With PBE0-D3(BJ)//ωB97X-D3(BJ), we obtain for dissociative ionization of gas-phase SiF2(OH) by electron impact to give SiF(OH)⁺ + F + 2e⁻ (remark: not checked against measurements) a 0 K thermochemical limit for the reaction of 14.26 eV.
With r²SCAN-D4//ωB97X-D3(BJ), we obtain for SiHClI⁻ formation by electron attachment to gas-phase SiH2ClI with loss of a neutral hydrogen atom (remark: not checked against measurements) a 0 K thermochemical limit for the reaction of 1.18 eV.
Calculations on ion-pair production in the gas phase (e + WCl2(OH) → WCl2⁺ + OH⁻ + e) with ωB97M-V//ωB97X-D3(BJ) (remark: not checked against measurements) yield a 0 K thermochemical limit for the reaction of 11.19 eV.
With B2GP-PLYP-D3(BJ)//ωB97X-D3(BJ), we obtain for the gas-phase dissociative electron attachment e⁻ + c-C4H2F6 → C4H2F5 (SMILES F[C]1CC(F)(F)C1(F)F) + F⁻ (parent molecule: 1,1,2,2,3,3-hexafluorocyclobutane) (remark: not checked against measurements) a 0 K thermochemical limit for the reaction of 1.61 eV.